First-principles data

Task: estimate the HSE06 result for a neutral missing Ru atom (next to 3 Pt and 9 Ru) in PtRu5 (P-62m, hexagonal) (36-atom simulation cell, Ru-rich chemical potentials) (remark: doubtful: it includes the strain energy of another functional's geometry).
Answer: defect formation energy 2.70 eV